DFT results

[MACE-MPA-0 (machine-learned potential)] monoclinic CdGaN₃Si [Cc]: bulk modulus = 162 GPa